Calculated properties

Compound & Symmetry & System & measured & Method & Remark & Result \\
\hline
Ga1 Na1 O4 V1 & P2/c & - & - & r2SCAN+U & - & bulk modulus B 86 GPa \\
C2 Rh1 U2 & I4/mmm & - & - & r2SCAN meta-GGA & - & ρ$_{calc}$ 13.17 g/cm3; decomposition energy ΔE$_d$ (compound minus competing phases) -7 meV/atom; cohesive energy 6.75 eV per atom; density of states at the Fermi energy 0.71 per eV per atom \\
15R-ZnS & R3m & temperature: 300 & ZnS (wurtzite, P63mc): thermal conductivity 27 W/(m K) (in the basal plane) & DFT (PBEsol) & - & largest principal value of the PBEsol BTE lattice thermal conductivity tensor at 300 K 36.45 W/(m·K); PBEsol-BTE mean phonon thermal conductivity at 300 K neglecting phonon-isotope scattering 40.17 W/(m·K); relative contribution of four-phonon processes to the scattering of heat-carrying modes at 300 K, from the Boltzmann transport equation with the PBEsol functional 27.0 %; MFP above which phonons contribute half of κ$_L$ at 300 K from the Boltzmann transport equation with PBEsol 377.7 nm; phonon thermal conductivity in the a direction at 300 K from the BTE with PBEsol force constants 35.47 W/(m·K); BTE-calculated LTC parallel to the b axis at 300 K using the PBEsol functional 35.47 W/(m·K) \\
Na2 O2 Pt1 & Immm & temperature: 300 & - & HSE06 hybrid DFT & - & lattice thermal conductivity along the c axis at 300 K (BTE, HSE06) 6.78 W/(m·K) \\
Hf3 O8 Sn1 & P1 & - & - & r2SCANh & - & formation energy per atom -3.31 eV per atom \\
Ag2 Hg1 S2 Se2 Sn1 & C2 & - & - & r2SCAN+rVV10 & - & shear modulus μ 12 GPa; Young modulus 33 GPa \\
Ga2 Ge4 O14 Sr3 & C2 & - & - & HSE06 hybrid DFT & - & volume per atom 13.1 Å³/atom \\
Al2 Be1 N4 Si1 & I$\bar{4}$2m & (111) facet & - & r2SCAN meta-GGA & may be polar & surface formation energy 3.26 J/m² \\